Calculations on the gas-phase abstraction by an O atom from Ru(C4H6)(PhEt) giving Ru(cyclo[C(CHCH3)CHCHCHCHCH])(CH2CHCHCH2) and OH (PhEt: ethylbenzene) with transition-state theory with Eckart tunneling on PW6B95-D3(BJ)//ωB97X-D3(BJ) (ωB97X-V for some structures) (remark: not checked against measurements; in ωB97M-V at 300 °C it's limited by collisions, so only an upper bound; overstated, as the saddle lies below the reactants; the pair may be trapped as a complex) yield a log10 k_HPL at 100 °C (k in cm³/molecule/s) of -9.2, a log10 k_HPL at 200 °C (k in cm³/molecule/s) of -9.2, a log10 k_HPL at 300 °C (k in cm³/molecule/s) of -9.2 and a log10 k_HPL at 400 °C (k in cm³/molecule/s) of -9.1. Calculations on a N–Sr defect pair (N_O–Sr_Hf) in ZrHfO4 [#7] (polar orthorhombic phase, Hf and Zr in alternate (001) planes, charge -1, on the O site with 2 Hf at 2.12 to 2.24 Å and 2 Zr at 2.15 to 2.26 Å, atom: N with 1 O at 1.53 Å, 1 Hf at 2.12 Å, 2 Zr at 2.12 to 2.37 Å and 1 Sr at 2.53 Å, part of the defect) with r2SCAN ΔSCF (remark: such values missed their lab check) yield a N 1s XPS chemical shift vs. N on the O site (q = -1) of 2.79 eV, an initial-state term of ΔE_B(N 1s) (reference: N on the O site, defect charge -1) of 2.45 eV and a final-state screening term in ΔE_B(N 1s) relative to N_O(q = -1) of 0.34 eV. Calculations on an ordered monolayer of the silanetriol C18H40O3Si (O-H* + R-Si(OH)3 → O-Si(OH)2R* + H2O, R = octadecyl) on Si(111), with one OH on each top Si atom with optB88-vdW on rev-vdW-DF2 geometries (remark: not checked against measurements; the silanes aren't cross-linked; a small difference, which magnifies errors) yield an incremental reaction energy per added molecule (3.13 → 3.91 nm⁻², negative if exothermic) of -2.2 eV. With DFT-PBEsol, we obtain for perovskite-structured BaTiO3 ((001) film clamped to the lattice of LaNiO3, space group P4mm, pseudocubic axes a ≤ b, single domain at 0 K and fixed strain) (remark: the same calculation in r2SCAN+rVV10 missed its lab check; the cell is polar, so this may be a frozen ferroelectric's response) a secant permittivity along the film normal between ±1 MV/cm of 17.3, an induced out-of-plane polarisation at a field of 1 MV/cm of 1.44 μC cm⁻² and a stored energy density U (E = 1 MV/cm, out of plane) of 0.72 J/cm³. Calculations on the gas-phase ligand exchange PtHF5 + BH3 → PtH2F4 + BH2F with ωB97X-D3(BJ) yield a Pt-H distance (new bond, first product) of 2.15 Å, a Mayer bond order of the first product's new platinum–hydrogen bond of 0.00, a Hirshfeld charge of Pt in the first product of 0.69 e, a r(B–F) for the bond formed in the second product of 1.32 Å, a MBO of the newly formed B–F bond in product 2 of 1.21 and a Hirshfeld atomic charge of B in the second reaction product of 0.26 e. Calculations on a N–Na defect pair (N_O–Na_i) in alpha-quartz SiO2 [#154] (charge -1, spin 1/2, about C1 symmetry, nucleus: Na with 3 O at 2.25 to 2.27 Å and 1 N at 2.28 Å, part of the defect, 2.8 Å from the atom with the most spin) with PBEsol on HSE06 geometries (remark: this charge is never the stable one) yield a sodium-23 electric quadrupole coupling constant eQV_zz/h of -4.39 MHz and a Voronoi spin population of the atom of 0.120 electrons. With TASK on r2SCAN+rVV10 geometries, we obtain for a shorted capacitor of wurtzite AlN (0001) between Ag(001) electrodes (8 cation planes thick, fcc Ag strained to fit the film, abrupt single-domain model) (remark: not checked against measurements; the electrode is strained by up to 7.0%; an electrode reconstructed) an out-of-plane electric field in the film (negative when opposite to the polarization) of -9.8 MV/cm. With PBEsol on HSE06 geometries, we obtain for C on O's site next to a vacancy of O in beta-Ga2O3 [C2/m] (charge -1, spin 1/2, on the O site with 3 Ga at a mean 1.91 Å and the O site with 4 Ga at a mean 2.01 Å, about Cs symmetry, nucleus: O with 3 Ga at 1.84 to 1.94 Å, 3.27 Å from the atom with the most spin, mean of 2 alike) (remark: this charge is never the stable one) a ¹⁷O isotropic hyperfine coupling constant of -13.0 MHz, an anisotropic ¹⁷O hyperfine coupling constant b (A∥ = a + 2b) of -2.06 MHz, a ¹⁷O quadrupole coupling constant of 4.89 MHz and a Voronoi spin population of the atom of 0.024 electrons. Calculations on an O atom (bonded to 1 Ga and 2 Zn; to 1 Ga and 3 Zn without the defect; 3.01 Å from the defect) at an O vacancy (charge +2; the missing O was bonded to 1 Ga and 3 Zn; nearest metals Zn at 2.5 Å, Zn at 2.7 Å, Zn at 2.8 Å, Zn at 2.9 Å and Ga at 3.0 Å) in amorphous gallium zinc oxide with an atomic Ga:Zn ratio of 1:2 with DFT-r2SCAN (remark: not checked against measurements; a learned potential made the glass; includes a lasting rearrangement of the glass; without the cell's charged background, about 0.2 eV higher per unit of positive charge; with the core hole its sign may differ) yield an initial-state ΔBE(O 1s) vs. the O mean in the defect-free film of -0.37 eV and a ΔE_B(O 1s, initial state) with respect to the same site in the defect-free cell of -0.37 eV. Calculations on the reaction HBr* → Br* + H* on Mo(321) precovered with 7.2 Br per nm² (1.11 nm² cell) with harmonic transition-state theory on RPBE//rev-vdW-DF2 (remark: any barrier to entering the layer is left out; the saddle is mainly another motion than the bond's breaking) yield a log10 of the reactive sticking coefficient at 300 °C, neglecting site blocking by the layer of -7.6. Calculations on V_O–N complex near the a-HfO2/a-In2O3 interface (within non-crystalline In2O3, 1.3 Å from interface no. 1) with DFT-r2SCAN (remark: one site in one model; shallow levels aren't counted; the passivant doesn't stay bonded at the defect; the defect moves or rebonds away from this site; includes a wider rearrangement of the stack; a more oxidized form may be more stable) yield a most stable defect charge state with the Fermi energy at the amorphous In2O3 valence-band edge of 5 e and a stable charge state at the CBM of amorphous In2O3 of 4 e. With HSE06 on r2SCAN+rVV10 geometries, we obtain for a free-standing (100) film of 6 cation layers cut from polar orthorhombic (Pca21) HfO2 (polar axis c, with 1 × (3 O replaced by 2 N) on each face per 25 Å² cell) (remark: not checked against measurements) a surface energy (mean of both faces, relative to the crystal and free NH3 and H2O at 0 K) of 4.62 J/m² and an E − E_ref (ref.: bulk monoclinic P21/c with isolated NH3 and H2O at 0 K) of 1286.3 meV per cation. Calculations on vanadium on W's site in free-standing monolayer WSi2N4 with rev-vdW-DF2 (remark: not checked against measurements) yield a neutral formation energy from bcc V and bcc W of -0.10 eV. Calculations on perovskite CaTiO3 with 2 Ca replaced by Na and 2 Ti by Nb in a supercell of 8 formula units (single quasirandom supercell with P1 symmetry at zero stress, pseudocubic axes a, b, c from shortest to longest) with r2SCAN+rVV10 (remark: not checked against measurements; the perovskite cell's tilts and polarity may come from its cation order) yield an average cation–anion–cation bond angle between linked octahedra of 153.9 deg and a largest departure of a unit-cell angle from 90° of 1.0 deg. Calculations on substitutional Cu in diamond-cubic Ge (at the measured lattice, charge -2, spin 1/2, about Cs symmetry, nucleus: Ge with 4 Ge at 2.45 to 2.47 Å, 5.95 Å from the atom with the most spin, mean of 2 alike) with PBEsol on HSE06 geometries (remark: probably depends on the cell's size; sensitive to the k-mesh; the isotropic part lacks core polarization) yield an isotropic ⁷³Ge hyperfine constant of -10.2 MHz and an anisotropic ⁷³Ge hyperfine coupling constant b (A∥ = a + 2b) of -1.86 MHz. Calculations on the elementary step MoOCl4* → MoCl4* + O* on tetragonal MoSi2(112) (Si termination) with N(CH3)2 pre-adsorbed at 3.2 per nm² (slab area 1.24 × 10⁻¹⁴ cm² per cell) with harmonic transition-state theory on optB88-vdW//rev-vdW-DF2 (remark: the same calculation in rev-vdW-DF2 missed its lab check on clean surfaces' barriers; only an estimate, as no saddle converged; may be too fast, as any rise to the separated fragments isn't counted) yield a log10(k_f/s⁻¹) at 200 °C of 12.3, a log10(k_f/s⁻¹) at 300 °C of 12.2, a log10(k_f/s⁻¹) at 400 °C of 12.2 and a log10 of the reactive sticking coefficient at 300 °C, neglecting site blocking by the layer of 0.0.